Calculated properties

We ran LAK on r²SCAN geometries on a Ga atom (with a share of the trapped electrons; neighbours O at 1.88, 1.90, 1.98 and 2.01 Å; nearest metal In at 2.62 Å; 4.37 Å from the defect) at interstitial H (charge -1; as a hydroxyl; nearest metals Ga at 2.2 Å, In at 2.5 Å, Zn at 2.6 Å, Ga at 2.7 Å and Ga at 2.8 Å) in a-InGaZnO4 (cooling rate 3 K/ps) (remark: such values missed their lab check; a learned potential made the glass; it may ionize in a larger cell; metals trap two of the electrons, and in HSE06 such forms are almost never as stable as charge +1; includes a lasting rearrangement of the glass; the sign means little, as η is near 1) and found that its gallium-71 quadrupolar coupling C_Q is 8.0 MHz and its EFG asymmetry parameter η is 0.95.